First-principles data

Q: What does transition-state theory on rev-vdW-DF2//r2SCAN+rVV10 (no better than guessing on published processes) give for the initial uptake of RuO4 after the inhibitor trichloro(propyl)silane (100 Pa; a full layer wherever it stays) on clean TiN(100) vs. amorphous Si3N4 (4.3 NH2/nm², 4.3 NH/nm²) (at 10 Pa precursor) (remark: this method missed its lab check on sticking probabilities; first steps on ideal surfaces, not a film's selectivity; one patch of a glass that a learned potential made; the slab has a lower form; this approach missed its lab check on selectivity; uptake on Si3N4 may be too low; uptake on TiN(100) may be too high)?
A: The log₁₀ of the uptake selectivity ratio, TiN(100) over Si3N4, at 150 °C is 12.5 and the log₁₀ of the uptake selectivity ratio, TiN(100) over Si3N4, at 250 °C is 11.0.

Q: What does a mean-field microkinetic model on optB88-vdW//rev-vdW-DF2 (worse than guessing on published processes) give for the Co(Me-amd)2/AlI3/H2 thermal ALD sequence for CoAl on the Al/Co-terminated CoAl(110) surface (doses: 10 Pa for 2 s then 100 Pa for 10 s then 100 Pa for 10 s, with 5 s purges, Me-amd: N,N'-dimethylacetamidinate) (remark: this model missed its lab check; the model has no sink for the precursor's carbon, so any that stays limits growth; self-limited growth, off the film's composition, with solid C favoured; not yet steady)?
A: The net number of Al atoms deposited per unit area per cycle at 200 °C is 0.00 atoms/nm² and the net number of Co atoms deposited per unit area per cycle at 200 °C is 0.20 atoms/nm².

Q: What does a collision-limit estimate on ωB97M-V//PBE0-D3(BJ) give for the gas-phase reaction Ir(acac)(C4H6) → Ir(acac) + butadiene (C4H6: butadiene, acac: acetylacetonato) (remark: not checked against measurements)?
A: The upper-bound log10 k(p→∞) at 200 °C, with k in s⁻¹ is -24.1, the upper-bound log10 k(p→∞) at 300 °C, with k in s⁻¹ is -16.4 and the upper-bound log10 k(p→∞) at 400 °C, with k in s⁻¹ is -11.0.

Task: estimate the r2SCAN on r2SCAN+rVV10 geometries result for a C atom (in C14H17Ru; bonded to H, 2 C and Ru, and to Ru of the surface; one of 2 alike) of the adsorbed product of the step Ru(EtCp)2 → C14H17Ru* + H* (Ru(EtCp)2 dissociates at a C-H bond of an ethyl's CH3) on bare Ru(0001) slab (adsorption density 0.99 nm⁻²) (remark: the product may have lower forms).
Answer: Bader atomic charge q(C) in the electronic ground state -0.20 e, Bader charge on core-ionised C, counting the hole's positive charge -1.23 e, extra electrons in the adsorbate's Bader volumes with the core hole relative to the ground state (overestimate of charge transfer) 0.69 and initial-state C 1s CLS range over like atoms (max − min) 0.10 eV